First-principles data

Formula; System; Theory; Remark; Result
PdCu contact on α-Ga2O3(11-20); -; r2SCAN with HSE06 band edges; this method failed its lab check; "electron barrier 1.37 eV; hole barrier 3.25 eV"
Ga substituting for Ge at the NiGe(101)/Ge(111) interface; 1.79×10¹⁴ per cm²; r²SCAN; "the Fermi level reaches a band edge; an idealized interface; this method failed its lab check"; "electron barrier 0.35 eV; hole barrier 0.01 eV"
Pm-3m ScAl3(100) on R3m GeTe(11-20); -; r2SCAN+rVV10 with HSE06 band edges; this method failed a lab check: a barrier's change between two metals on one substrate; electron barrier 0.48 eV
HfSi(001) contact on CaCd2As2(0001); -; r2SCAN+rVV10 with HSE06 band edges; this method failed a lab check: a barrier's change between two metals on one substrate; "electron barrier 0.47 eV; hole barrier 0.44 eV"